DFT results

crystal	space group	case	theory	theoretical bandgap [eV]
MoNi$_{3}$	R$\bar{3}$m	-	HSE06	0.00
CBr3F3Ge	C2/m	at 3 GPa	HSE06+D3	4.66
SrMoS4	I41/amd	+1.5% biaxial strain in the (001) plane	M06-SX	2.14
Hf3Zr2VN6	P3m1	-	HISS	0.00
rubidium perrhenate	I4$_{1}$/a	+1% (100) biaxial strain	GW (G₀W₀@PBE)	7.23
CaCN2	P63/mmc	-	HSE06	4.84
Mg$_{3}$HgZn$_{2}$S$_{6}$	P1	50% unlike-species pairs, P1 ordering	GW (G₀W₀@r²SCAN)	3.56
InAu$_{2}$SnBi	C2/m	-	r²SCAN+SOC	0.00